DFT results

With r2SCAN+U, we obtain for orthorhombic Co2 O11 P3 (Amm2) a formation energy of -1.9 eV per atom. With r²SCAN, we obtain for tetragonal TiTa2O6 (titanium tantalum oxide) (P4_2/mnm) a net magnetic moment of 0.0 μB per atom. Calculations on tetragonal La3UGe8 (lanthanum uranium germanide) (P-4m2) with GGA-PBE yield a formation energy of -0.5 eV per atom. With r²SCAN, we obtain for BaBeP2O7 (C2) a volume of 13 Å³ per atom. With HSE, we obtain for skutterudite iridium triphosphide a calculated least direct gap of 1.07 eV. Calculations on monoclinic K2LiRhCl6 (potassium lithium rhodium chloride) (C2/m) with r2SCAN+rVV10 yield a formation energy of -1.7 eV per atom. Calculations on monoclinic Ba-Pt-Ag-Zn compound Ba2Pt8Ag2Zn7 (C2/m) with r²SCAN yield a volume of 18 Å³ per atom. Calculations on trigonal BaFe4O7 (barium iron oxide) (P312) with r²SCAN yield a net magnetic moment of 0.0 μB per atom.